non-crystalline In-Zn oxide of metal composition In:Zn = 1:5, Zn atom (bonded to 4 O; 3.31 Å from the defect) at an O vacancy with one H 2.3 Å away (charge -1; as H on metal; the missing O was bonded to 1 In and 4 Zn; the metals nearest to the vacant site are Zn at 1.5 Å, Zn at 1.7 Å, Zn at 2.0 Å, Zn at 2.4 Å and In at 2.4 Å)
functional: HSE06 on r2SCAN geometries
remark: such values missed their lab check; a learned potential made the glass; it may ionize in a larger cell; metals trap two of the electrons, and in HSE06 such forms are almost never as stable as charge +1
quadrupole coupling C_Q of ⁶⁷Zn: -11.2 MHz